Relaxed structures from a DFT study of interstitial H next to interstitial O in La2O3 (P-3m1); at a 6-fold site of O

They can include metastable forms, forms that only their symmetry keeps from distorting, and reference structures, such as a clean host or a free molecule. Many lattices were held, and may come from another functional. Learned potentials proposed many of the starting structures, and made any amorphous part.

A supercell with the defect (1 H, 28 La and 43 O atoms, charge -1), relaxed in r2SCAN:
72
Lattice="9.8381 -3.408 0 1.9676 -10.224 -6.127 -1.9676 10.224 -6.127" pbc="T T T"
La 5.887 -1.069 -10.867
La 7.855 -4.526 -10.792
La 1.942 -1.092 -10.762
O 3.907 -2.255 -10.189
O 7.873 -2.251 -10.21
O 9.81 -5.638 -10.095
O 1.952 1.157 -10.047
O 5.891 -1.001 -8.597
O 5.88 -8.056 -8.351
O 3.983 -4.498 -8.352
O 7.806 -4.5 -8.383
O 9.899 -7.904 -8.29
O 1.935 -1.114 -8.317
O -0.026 2.286 -8.328
O 7.893 2.254 -8.33
O 3.931 2.17 -8.195
O 1.97 5.663 -8.167
La 5.9 -5.805 -7.759
La 7.837 -2.206 -7.756
La 3.932 -2.19 -7.741
La 5.942 1.14 -7.678
La 7.917 -9.001 -7.592
La 2.01 -5.651 -7.643
La 9.783 -5.619 -7.641
La 1.914 1.141 -7.607
La -0.01 4.523 -7.596
La 3.957 4.481 -7.509
O 5.883 -2.28 -6.389
O 7.946 -6.836 -6.223
O 9.783 -3.428 -6.161
O 5.982 3.355 -6.172
O 2.025 -10.212 -6.137
O 5.831 -10.167 -6.079
O 9.923 -10.129 -6.122
O 3.894 -6.902 -6.137
O 2.026 -3.386 -6.09
H 5.905 -3.41 -6.125
O 7.915 0.087 -6.115
O 1.887 3.315 -6.13
O -0.051 6.809 -6.113
O 3.938 6.819 -6.126
O 3.867 0.02 -6.027
O 5.927 -4.544 -5.86
La 1.983 -7.928 -4.655
La 3.894 2.187 -4.66
La 5.87 -7.952 -4.573
La 9.897 -7.954 -4.644
La 2.027 -1.195 -4.611
La -0.038 2.246 -4.609
La 7.898 2.311 -4.614
La 1.958 5.693 -4.646
La 3.975 -4.607 -4.494
La 7.879 -4.623 -4.51
La 5.91 -1.008 -4.494
O 7.88 -8.983 -4.054
O 3.921 4.487 -4.123
O 1.912 1.09 -3.963
O 0.025 4.536 -3.954
O 1.999 -5.691 -3.923
O 9.875 -5.699 -3.934
O 4.004 -2.314 -3.868
O 7.827 -2.315 -3.9
O 5.93 1.243 -3.902
O 5.92 -5.812 -3.65
O 2.001 -1.174 -2.157
O -0.021 2.283 -2.171
O 7.905 -4.557 -2.061
O 5.921 -1.075 -2.005
La 9.869 -5.721 -1.488
La 3.956 -2.286 -1.459
La 7.884 -2.281 -1.478
La 1.945 1.101 -1.511

A supercell with the defect (1 H, 28 La and 43 O atoms, charge -1), relaxed in HSE06:
72
Lattice="9.8381 -3.408 0 1.9676 -10.224 -6.127 -1.9676 10.224 -6.127" pbc="T T T"
La 5.881 -1.066 -10.855
La 7.852 -4.522 -10.779
La 1.942 -1.098 -10.752
La 0.014 2.295 -10.774
O 3.908 -2.262 -10.177
O 7.868 -2.248 -10.203
O 9.806 -5.637 -10.092
O 1.944 1.149 -10.04
O 5.887 -0.99 -8.593
O 7.805 -4.493 -8.379
O 5.88 -8.053 -8.343
O 9.901 -7.906 -8.302
O 3.982 -4.502 -8.344
O 1.943 -1.12 -8.316
O -0.028 2.288 -8.327
O 7.896 2.261 -8.341
O 3.928 2.165 -8.199
O 1.971 5.659 -8.176
La 5.906 -5.803 -7.753
La 7.833 -2.199 -7.765
La 2.004 -5.655 -7.652
La 9.783 -5.619 -7.65
La 3.936 -2.193 -7.745
La 5.948 1.156 -7.694
La 7.924 -8.996 -7.61
La 1.908 1.136 -7.61
La -0.013 4.524 -7.606
La 3.959 4.477 -7.525
O 5.888 -2.279 -6.394
O 7.958 -6.838 -6.248
O 9.797 -3.426 -6.17
O 5.985 3.367 -6.192
O 2.023 -10.213 -6.141
O 5.824 -10.179 -6.061
O 9.919 -10.121 -6.127
O 3.883 -6.923 -6.13
O 2.015 -3.388 -6.082
H 5.904 -3.408 -6.127
O 7.925 0.11 -6.124
O 1.89 3.308 -6.126
O -0.057 6.806 -6.112
O 3.938 6.817 -6.127
O 3.851 0.025 -6.004
O 5.92 -4.536 -5.859
La 5.86 -7.969 -4.559
La 9.9 -7.95 -4.643
La 2.025 -1.194 -4.603
La -0.034 2.249 -4.601
La 3.884 2.183 -4.644
La 7.901 2.31 -4.613
La 1.962 5.69 -4.629
La 3.974 -4.614 -4.488
La 7.872 -4.621 -4.508
La 5.901 -1.01 -4.501
O 7.88 -8.978 -4.054
O 3.924 4.487 -4.11
O 1.907 1.093 -3.95
O 0.029 4.537 -3.951
O 1.998 -5.694 -3.925
O 9.865 -5.694 -3.938
O 4.002 -2.32 -3.873
O 7.825 -2.311 -3.911
O 5.928 1.24 -3.911
O 5.92 -5.824 -3.66
O 2.002 -1.176 -2.16
O -0.026 2.281 -2.176
O 7.899 -4.552 -2.079
O 5.917 -1.076 -2.016
La 9.865 -5.717 -1.502
La 3.956 -2.291 -1.474
La 7.878 -2.281 -1.497
La 1.94 1.101 -1.513

A supercell with the defect (1 H, 28 La and 43 O atoms, charge -1), relaxed in PBEsol:
72
Lattice="9.8381 -3.408 0 1.9676 -10.224 -6.127 -1.9676 10.224 -6.127" pbc="T T T"
La 5.877 -1.059 -10.86
La 7.847 -4.516 -10.785
La 1.941 -1.096 -10.758
O 3.91 -2.259 -10.178
O 7.864 -2.242 -10.205
O 9.799 -5.635 -10.1
O 1.937 1.149 -10.038
O 5.883 -0.988 -8.596
O 3.982 -4.5 -8.35
O 7.801 -4.489 -8.391
O 5.878 -8.056 -8.346
O 9.905 -7.902 -8.311
O 1.94 -1.122 -8.326
O -0.03 2.288 -8.336
O 7.903 2.261 -8.342
O 3.924 2.159 -8.204
O 1.977 5.653 -8.175
La 5.908 -5.804 -7.757
La 3.935 -2.189 -7.75
La 7.832 -2.195 -7.768
La 2.004 -5.654 -7.653
La 9.776 -5.614 -7.655
La 5.954 1.163 -7.695
La 7.929 -8.989 -7.61
La 1.898 1.134 -7.609
La -0.01 4.521 -7.601
La 3.963 4.469 -7.52
O 5.885 -2.267 -6.398
O 7.965 -6.829 -6.267
O 9.794 -3.423 -6.184
O 5.987 3.357 -6.21
O 2.022 -10.207 -6.145
O 9.925 -10.108 -6.127
O 3.881 -6.923 -6.127
O 2.014 -3.392 -6.068
H 5.904 -3.407 -6.127
O 7.926 0.109 -6.126
O 1.883 3.294 -6.126
O -0.053 6.801 -6.108
O 3.937 6.817 -6.126
O 5.821 -10.171 -6.044
O 3.842 0.016 -5.986
O 5.922 -4.546 -5.855
La 1.98 -7.926 -4.652
La 5.854 -7.977 -4.558
La 9.909 -7.948 -4.644
La 2.031 -1.2 -4.599
La -0.034 2.249 -4.601
La 3.879 2.176 -4.644
La 7.903 2.31 -4.617
La 1.962 5.692 -4.633
La 3.975 -4.619 -4.485
La 7.872 -4.624 -4.503
La 5.9 -1.009 -4.497
O 3.923 4.483 -4.113
O 7.884 -8.973 -4.05
O 0.029 4.535 -3.95
O 2 -5.694 -3.916
O 9.867 -5.692 -3.927
O 4.006 -2.324 -3.862
O 7.826 -2.314 -3.903
O 1.903 1.088 -3.942
O 5.929 1.243 -3.907
O 5.925 -5.826 -3.658
O 2.008 -1.179 -2.153
O -0.027 2.283 -2.176
O 7.898 -4.554 -2.076
O 5.917 -1.072 -2.014
La 9.866 -5.718 -1.496
La 3.961 -2.297 -1.468
La 7.878 -2.282 -1.494
La 1.937 1.1 -1.509

A supercell with the defect (1 H, 28 La and 43 O atoms, charge -1), relaxed in RPBE:
72
Lattice="9.8381 -3.408 0 1.9676 -10.224 -6.127 -1.9676 10.224 -6.127" pbc="T T T"
La 5.886 -1.066 -10.869
La 7.853 -4.526 -10.794
La 1.942 -1.094 -10.763
O 3.907 -2.257 -10.188
O 7.873 -2.251 -10.214
O 9.808 -5.636 -10.095
O 1.949 1.154 -10.046
O 5.89 -0.993 -8.599
O 3.985 -4.498 -8.35
O 7.802 -4.498 -8.384
O 5.878 -8.061 -8.349
O 9.906 -7.901 -8.287
O 1.937 -1.118 -8.31
O -0.027 2.287 -8.328
O 7.895 2.257 -8.334
O 3.93 2.164 -8.192
O 1.971 5.661 -8.166
La 5.9 -5.809 -7.762
La 7.839 -2.206 -7.758
La 3.932 -2.191 -7.741
La 5.946 1.145 -7.678
La 7.922 -8.995 -7.592
La 2.013 -5.652 -7.643
La 9.778 -5.615 -7.64
La 1.91 1.14 -7.604
La -0.01 4.523 -7.594
La 3.958 4.477 -7.512
O 5.887 -2.27 -6.389
O 7.948 -6.835 -6.236
O 9.77 -3.425 -6.171
O 5.986 3.356 -6.18
O 2.027 -10.215 -6.142
O 5.826 -10.17 -6.073
O 9.926 -10.125 -6.122
O 3.891 -6.908 -6.138
O 2.04 -3.389 -6.082
H 5.905 -3.408 -6.126
O 7.919 0.095 -6.115
O 1.886 3.311 -6.132
O -0.053 6.809 -6.111
O 3.938 6.817 -6.126
O 3.863 0.021 -6.017
O 5.923 -4.544 -5.864
La 1.983 -7.928 -4.659
La 3.889 2.181 -4.661
La 5.866 -7.959 -4.575
La 9.901 -7.953 -4.649
La 2.033 -1.199 -4.613
La -0.04 2.247 -4.611
La 7.902 2.312 -4.616
La 1.96 5.692 -4.646
La 3.971 -4.608 -4.495
La 7.879 -4.621 -4.512
La 5.91 -1.004 -4.491
O 7.882 -8.977 -4.062
O 3.921 4.482 -4.124
O 1.905 1.087 -3.965
O 0.028 4.535 -3.955
O 2 -5.692 -3.924
O 9.874 -5.696 -3.943
O 4.008 -2.316 -3.868
O 7.826 -2.316 -3.903
O 5.933 1.248 -3.903
O 5.922 -5.82 -3.655
O 2.003 -1.178 -2.158
O -0.023 2.283 -2.171
O 7.904 -4.556 -2.064
O 5.922 -1.072 -2.002
La 9.869 -5.72 -1.49
La 3.958 -2.287 -1.459
La 7.883 -2.281 -1.48
La 1.941 1.098 -1.51
